compound & space group & case & theory & computed widest gap near the Fermi level [eV] & computed gap between filled and empty levels [eV] \\
\hline
monoclinic LaNa$_{2}$SbTe$_{4}$ & P2/m & I incorporated on the Te sublattice (ITe) (next to 1 La, 3 Na and 2 Sb), 1/16 substitution & HSE06 & 1.102 & 0.000 \\